Relaxed structures from a DFT study of C2H5 adsorbed on Rh(111) precovered with 6.0 Cl per nm²

They can include metastable forms and reference structures, such as a clean host or a free molecule. Learned potentials proposed many of the starting structures, and made any amorphous part.

A slab (C2Cl6H5Rh64), relaxed in rev-vdW-DF2 with the first 32 atoms held:
77
Lattice="10.7803 0 0 -5.3901 9.336 0 0 0 25" pbc="T T F"
Rh 0 1.556 6
Rh 2.695 1.556 6
Rh 5.39 1.556 6
Rh 8.085 1.556 6
Rh -1.347 3.89 6
Rh 1.347 3.89 6
Rh 4.043 3.89 6
Rh 6.738 3.89 6
Rh -2.695 6.224 6
Rh 0 6.224 6
Rh 2.695 6.224 6
Rh 5.39 6.224 6
Rh -4.043 8.558 6
Rh -1.348 8.558 6
Rh 1.348 8.558 6
Rh 4.043 8.558 6
Rh 1.347 0.778 8.2
Rh 4.043 0.778 8.2
Rh 6.738 0.778 8.2
Rh 9.433 0.778 8.2
Rh 0 3.112 8.2
Rh 2.695 3.112 8.2
Rh 5.39 3.112 8.2
Rh 8.085 3.112 8.2
Rh -1.347 5.446 8.2
Rh 1.347 5.446 8.2
Rh 4.043 5.446 8.2
Rh 6.738 5.446 8.2
Rh -2.695 7.78 8.2
Rh 0 7.78 8.2
Rh 2.695 7.78 8.2
Rh 5.39 7.78 8.2
Rh 2.711 0.002 10.368
Rh 5.399 0.007 10.4
Rh 8.07 0.014 10.371
Rh -1.341 2.329 10.368
Rh 1.351 2.341 10.367
Rh 4.039 2.325 10.406
Rh 6.728 2.342 10.402
Rh 5.38 4.65 10.37
Rh -0.003 4.671 10.412
Rh 2.688 4.68 10.375
Rh 8.086 4.658 10.366
Rh -4.045 7.013 10.367
Rh -1.361 6.993 10.37
Rh 1.336 7.005 10.363
Rh 4.047 6.995 10.365
Rh 5.377 9.335 10.369
Rh 2.722 1.532 12.528
Rh -0.008 1.551 12.523
Rh 6.694 3.871 12.531
Rh -2.698 6.225 12.522
Rh 2.694 6.226 12.52
Rh 5.376 6.234 12.522
Rh -4.051 8.544 12.523
Rh 1.347 8.598 12.526
Rh 4.052 8.563 12.525
Rh 8.08 1.573 12.567
Rh -1.324 3.868 12.554
Rh 1.343 3.924 12.556
Rh 4.02 3.891 12.575
Rh -0.035 6.213 12.566
Rh -1.343 8.543 12.551
Rh 5.383 1.561 12.698
Cl 1.39 0.645 14.431
Cl 6.652 5.501 14.406
Cl 2.769 7.848 14.42
Cl 8.997 2.611 14.541
Cl 2.641 4.008 14.55
Cl -0.808 7.291 14.55
C 5.268 1.32 14.801
H 5.928 0.457 14.976
H 4.228 0.997 14.955
H 6.67 2.784 15.616
H 4.982 3.35 15.567
C 5.624 2.472 15.712
H 5.479 2.134 16.757

A slab (C2Cl6H5Rh64), relaxed in rev-vdW-DF2 with the first 32 atoms held:
77
Lattice="10.7803 0 0 -5.3901 9.336 0 0 0 25" pbc="T T F"
Rh 0 1.556 6
Rh 2.695 1.556 6
Rh 5.39 1.556 6
Rh 8.085 1.556 6
Rh -1.347 3.89 6
Rh 1.347 3.89 6
Rh 4.043 3.89 6
Rh 6.738 3.89 6
Rh -2.695 6.224 6
Rh 0 6.224 6
Rh 2.695 6.224 6
Rh 5.39 6.224 6
Rh -4.043 8.558 6
Rh -1.348 8.558 6
Rh 1.348 8.558 6
Rh 4.043 8.558 6
Rh 1.347 0.778 8.2
Rh 4.043 0.778 8.2
Rh 6.738 0.778 8.2
Rh 9.433 0.778 8.2
Rh 0 3.112 8.2
Rh 2.695 3.112 8.2
Rh 5.39 3.112 8.2
Rh 8.085 3.112 8.2
Rh -1.347 5.446 8.2
Rh 1.347 5.446 8.2
Rh 4.043 5.446 8.2
Rh 6.738 5.446 8.2
Rh -2.695 7.78 8.2
Rh 0 7.78 8.2
Rh 2.695 7.78 8.2
Rh 5.39 7.78 8.2
Rh -0.005 0.016 10.382
Rh 2.714 0.001 10.371
Rh 5.392 0.019 10.376
Rh 1.351 2.331 10.363
Rh 4.045 2.341 10.43
Rh 6.733 2.345 10.419
Rh 9.423 2.331 10.363
Rh -2.692 4.661 10.37
Rh -0.004 4.681 10.364
Rh 2.686 4.657 10.377
Rh 5.382 4.663 10.366
Rh -4.053 7.018 10.369
Rh -1.354 7.005 10.362
Rh 1.357 7.001 10.371
Rh 4.053 7.006 10.399
Rh 2.674 9.334 10.373
Rh -0.017 1.561 12.506
Rh -1.371 3.903 12.53
Rh 1.342 3.899 12.525
Rh 6.743 3.877 12.549
Rh -2.68 6.239 12.51
Rh -0.01 6.208 12.512
Rh 2.699 6.21 12.548
Rh 5.393 6.272 12.528
Rh -4.038 8.57 12.544
Rh -1.344 8.564 12.527
Rh 1.351 8.556 12.527
Rh 2.715 1.532 12.565
Rh 8.052 1.544 12.573
Rh 4.015 3.878 12.587
Rh 4.023 8.556 12.568
Rh 5.392 1.6 12.692
Cl -0.074 3.277 14.423
Cl 6.831 5.602 14.403
Cl -0.102 7.584 14.431
Cl 8.702 0.305 14.555
Cl 1.906 0.366 14.552
Cl 3.293 5.079 14.558
C 5.361 1.547 14.813
H 5.878 0.595 14.988
H 4.294 1.424 15.041
H 7.043 2.817 15.402
C 5.984 2.642 15.645
H 5.442 3.592 15.575
H 5.949 2.324 16.705

A slab (C2Cl6H5Rh64), relaxed in rev-vdW-DF2 with the first 32 atoms held:
77
Lattice="10.7803 0 0 -5.3901 9.336 0 0 0 25" pbc="T T F"
Rh 0 1.556 6
Rh 2.695 1.556 6
Rh 5.39 1.556 6
Rh 8.085 1.556 6
Rh -1.347 3.89 6
Rh 1.347 3.89 6
Rh 4.043 3.89 6
Rh 6.738 3.89 6
Rh -2.695 6.224 6
Rh 0 6.224 6
Rh 2.695 6.224 6
Rh 5.39 6.224 6
Rh -4.043 8.558 6
Rh -1.348 8.558 6
Rh 1.348 8.558 6
Rh 4.043 8.558 6
Rh 1.347 0.778 8.2
Rh 4.043 0.778 8.2
Rh 6.738 0.778 8.2
Rh 9.433 0.778 8.2
Rh 0 3.112 8.2
Rh 2.695 3.112 8.2
Rh 5.39 3.112 8.2
Rh 8.085 3.112 8.2
Rh -1.347 5.446 8.2
Rh 1.347 5.446 8.2
Rh 4.043 5.446 8.2
Rh 6.738 5.446 8.2
Rh -2.695 7.78 8.2
Rh 0 7.78 8.2
Rh 2.695 7.78 8.2
Rh 5.39 7.78 8.2
Rh 4.046 7.002 10.341
Rh 8.078 0.007 10.407
Rh 10.769 0 10.364
Rh -1.344 2.336 10.379
Rh 1.347 2.335 10.38
Rh 4.036 2.341 10.357
Rh 6.729 2.336 10.382
Rh -2.696 4.685 10.382
Rh -0.011 4.671 10.424
Rh 2.688 4.677 10.356
Rh 5.403 4.663 10.414
Rh -4.039 7.01 10.414
Rh -1.359 7.006 10.403
Rh 1.344 6.997 10.353
Rh -2.696 9.332 10.352
Rh 0.003 9.333 10.354
Rh 8.075 1.525 12.544
Rh 2.697 1.567 12.497
Rh 5.411 1.567 12.537
Rh 2.708 6.229 12.5
Rh 1.356 8.544 12.548
Rh -1.365 8.553 12.515
Rh 4.021 8.559 12.532
Rh -0.015 1.552 12.551
Rh -1.327 3.908 12.556
Rh 1.339 3.905 12.563
Rh 4.035 3.908 12.562
Rh 6.715 3.91 12.558
Rh 0.001 6.223 12.563
Rh 5.401 6.219 12.559
Rh -4.055 8.563 12.564
Rh -2.704 6.246 12.691
Cl 4.179 0.791 14.413
Cl 8.081 3.033 14.411
Cl 4.116 7.04 14.426
Cl 0.762 0.52 14.538
Cl 2.644 3.867 14.543
Cl 0.733 7.341 14.544
C -2.487 6.391 14.795
H -1.7 5.64 14.965
H -2.052 7.386 14.963
H 6.522 5.262 15.446
C 7.099 6.166 15.693
H 6.416 7.023 15.691
H -3.315 6.039 16.73

A slab (C2Cl6H5Rh64), relaxed in rev-vdW-DF2 with the first 32 atoms held:
77
Lattice="10.7803 0 0 -5.3901 9.336 0 0 0 25" pbc="T T F"
Rh 0 1.556 6
Rh 2.695 1.556 6
Rh 5.39 1.556 6
Rh 8.085 1.556 6
Rh -1.347 3.89 6
Rh 1.347 3.89 6
Rh 4.043 3.89 6
Rh 6.738 3.89 6
Rh -2.695 6.224 6
Rh 0 6.224 6
Rh 2.695 6.224 6
Rh 5.39 6.224 6
Rh -4.043 8.558 6
Rh -1.348 8.558 6
Rh 1.348 8.558 6
Rh 4.043 8.558 6
Rh 1.347 0.778 8.2
Rh 4.043 0.778 8.2
Rh 6.738 0.778 8.2
Rh 9.433 0.778 8.2
Rh 0 3.112 8.2
Rh 2.695 3.112 8.2
Rh 5.39 3.112 8.2
Rh 8.085 3.112 8.2
Rh -1.347 5.446 8.2
Rh 1.347 5.446 8.2
Rh 4.043 5.446 8.2
Rh 6.738 5.446 8.2
Rh -2.695 7.78 8.2
Rh 0 7.78 8.2
Rh 2.695 7.78 8.2
Rh 5.39 7.78 8.2
Rh 6.737 2.336 10.348
Rh 5.383 0.001 10.368
Rh 8.071 0 10.395
Rh 1.343 2.336 10.355
Rh 4.033 2.335 10.404
Rh 9.435 2.325 10.393
Rh -2.698 4.673 10.405
Rh -0.016 4.685 10.369
Rh 2.683 4.661 10.369
Rh 5.396 4.668 10.36
Rh -1.367 6.997 10.37
Rh 1.351 6.998 10.372
Rh 4.041 7.013 10.376
Rh 6.724 7.001 10.417
Rh -2.687 9.323 10.371
Rh 5.38 9.334 10.373
Rh -0.021 1.548 12.511
Rh 2.719 1.564 12.543
Rh 5.369 1.57 12.55
Rh 4.015 3.863 12.534
Rh 6.747 3.882 12.536
Rh -0.022 6.222 12.526
Rh 2.683 6.224 12.522
Rh 5.402 6.23 12.548
Rh -4.045 8.534 12.545
Rh -1.373 8.555 12.542
Rh 1.359 8.563 12.531
Rh 8.074 1.559 12.559
Rh -1.343 3.908 12.555
Rh 1.327 3.91 12.554
Rh 4.021 8.571 12.583
Rh -2.742 6.223 12.68
Cl 1.413 0.813 14.381
Cl 4.018 5.378 14.395
Cl -0.016 7.854 14.412
Cl 6.68 2.301 14.451
Cl 0.006 3.94 14.548
C -2.9 5.939 14.773
Cl 3.682 8.79 14.841
H 7.292 5.016 14.898
H -1.854 5.719 15.027
H 6.294 7.335 15.37
C -3.454 7.055 15.628
H -2.827 7.956 15.595
H -3.469 6.707 16.679
